DFT results

in-plane Bi diffusion at the Cu(111)/TiN(111) coincidence interface (N-terminated TiN), 4:3 surface unit cells, twist angle 30°, in-plane strain in TiN of -2.4% and -2.4%
functional: GGA-PBEsol
remark: the same calculation in r2SCAN missed its lab check; an idealized interface
ΔE$_{sub}$ of Bi relative to the most stable Bi state there: 0.21 eV
substitutional bismuth–copper vacancy pair energy relative to the most stable bismuth state there: 0.00 eV

pristine (110) face of NiAl, ordered monolayer of the phosphonic acid C11H25O3P (R-PO(OH)2 → RPO3H* + ½ H2, R = undecyl), 4.33 × 10¹⁴ molecules/cm², 1 per cell
functional: optB88-vdW on rev-vdW-DF2 geometries
remark: this kind of calculation missed its lab check; such changes were mostly too negative; noisy by about 0.05 eV
WF shift vs. uncoated substrate: -1.88 eV

bare Ru(0001) surface, band of the symmetric C-H stretch of CH3 bonded to Si (one mode per cell) at the reacting site after the step SiMe3* → SiMe2* + Me* (earlier: SiMe3(NMe2) dissociates at its bond to NMe2), cell area 1.0 nm²
functional: GGA-PBEsol
remark: not checked against measurements; the product may have lower forms
infrared intensity per cell for polarization perpendicular to the surface: 5.7 km/mol

bare, unpassivated (100) MgO, Hf atom (in a molecule with no bond to the surface; bonded to 3 N and 5 C) of intact adsorbed HfCp(NMe2)3, coverage = 0.71/nm2
functional: PBEsol ΔSCF on r2SCAN+rVV10 geometries
remark: not checked against measurements; less sure for a transition metal in a compound
Hf 4f7/2 core-level shift relative to Hf bonded to 3 N and 5 C in gas-phase HfCp(NMe2)3: 0.38 eV

hydroxyl-terminated alpha-Al$_{2}$O$_{3}$(0001) with 5.1 terminal and 5.1 bridging OH groups per square nanometer, C atom (in C3H9Si; bonded to 3 H and Si; one of 3 alike) of the adsorbed product of the step O-H* + SiMe3(NMe2) → O-SiMe3* + HNMe2, coverage = 0.73/nm2
functional: PBEsol ΔSCF on r2SCAN+rVV10 geometries
remark: its lab check passed, but had no case like this; the product may have lower forms
binding energy E$_{b}$ of the carbon 1s level with respect to the vacuum level of the surface without adsorbates (calibrated to one measured line): 289.27 eV

AlN, (Y$_{\mathrm{Al}}$–Li$_{\mathrm{Al}}$) defect complex, charge -1, spin 1/2, about Cs symmetry, nucleus: Y with 5 N at 2.15 to 2.70 Å, part of the defect, 2.16 Å from the atom with the most spin
functional: r2SCAN on HSE06 geometries
remark: the isotropic part lacks core polarization
⁸⁹Y isotropic hyperfine coupling constant: -6.50 MHz
⁸⁹Y dipolar hyperfine coupling constant T (A∥ = A$_{iso}$ + 2T): -5.86 MHz

single-layer α-In$_{2}$Se$_{3}$-structured Ga$_{2}$S$_{2}$Se with atomic planes S/Ga/S/Ga/Se from the bottom up, geometry optimized from a polar guess, CN 4 metal at the bottom and CN 6 metal at the top
functional: r²SCAN
remark: not checked against measurements
E$_{v}$ vs. top-surface vacuum level: -6.382 eV
energy of the conduction band bottom with the top-side vacuum level set to zero: -4.945 eV

2H-MoSe2 (P63/mmc) with Cl on 6.25% of the Se sites (2.0×10²¹ cm⁻³), bulk layered crystal, periodic array of neutral dopants, at the undoped r2SCAN+rVV10 lattice, site symmetry 3m, no spin-orbit coupling
functional: r2SCAN on r2SCAN+rVV10 geometries
remark: not checked against measurements; another form is close in energy, and other methods may prefer it
M$_{tot}$ per dopant: 0.90 μ_B
Cl magnetic moment: 0.04 μ_B
mag. moment on the atoms bonded to Cl: 0.97 μ_B

ordered Hf$_{0.5}$Zr$_{0.5}$O$_{2}$ (space group No. 7), (H$_{\mathrm{i}}$–F$_{\mathrm{O}}$) defect complex, O site, 1 Hf + 2 Zr neighbours at a mean 2.11 Å, net moment 0 μB at charge +2 and 1 μB at charge +1
functional: HSE
remark: one charge is never the lowest (negative U); the pair isn't bound at some charges; from an extrapolated curve; such barriers missed their lab check, and real ones can be far lower
classical thermal barrier for electron capture from the 1D configuration-coordinate model, starting charge state +2: 0.03 eV
Marcus-theory energy barrier to electron capture, initial charge +2: 0.05 eV

H-decorated O vacancy near the interface of amorphous ZrO$_{2}$ on amorphous Al$_{2}$O$_{3}$, z = 0.1 Å into amorphous Al$_{2}$O$_{3}$, with z = 0 at interface 1
functional: HSE
remark: one site in one model; the defect moves or rebonds away from this site; a lower structure may be missing; the passivant doesn't stay bonded at the defect; includes a wider rearrangement of the stack; not checked against measurements
binding energy (positive if bound) relative to interstitial H 5.8 Å into the amorphous ZrO$_{2}$, Fermi level at the VBM of amorphous ZrO$_{2}$: -0.80 eV
H dissociation energy to interstitial H 5.8 Å into a-ZrO$_{2}$, E$_{F}$ at mid-gap of a-ZrO$_{2}$: -0.80 eV

NbN (space group No. 187), gold diffusion by exchange with a vacancy, Nb-substitutional, in a pair with V_Nb, rich limits at Δμ$_{i}$ = 0 or zero vacancy formation energy, whichever is reached first, without other compounds
functional: RPBE on r2SCAN geometries
remark: the same calculation in r2SCAN missed its lab check; diffusion in real samples may be far faster
diffusion activation energy at the equilibrium vacancy concentration under Nb-rich conditions: 5.22 eV
diffusion activation energy at the equilibrium vacancy concentration under N-rich conditions: 3.31 eV

SiC (space group No. 216), interstitial carbon at the 90° Shockley partial with an silicon core, Burgers vector 1/6⟨112⟩, line along ⟨110⟩, glide plane (111), core structure: glide set, with the double-period reconstruction, one defect per 12.3 Å of line
functional: HSE06 on r2SCAN geometries
remark: not checked against measurements
thermodynamically stable defect charge state at the core, midgap Fermi level: 1 e
thermodynamically stable defect charge state in bulk, midgap Fermi level: 1 e
core-site defect level (+2/+1) above bulk E$_{v}$: 0.89 eV
core-site defect level (+1/0) above bulk E$_{v}$: 1.46 eV
core-site defect level (0/-1) above bulk E$_{v}$: 1.97 eV
+2/+1 charge-state transition energy in the bulk crystal, away from the dislocation, referenced to the bulk valence band edge: 1.03 eV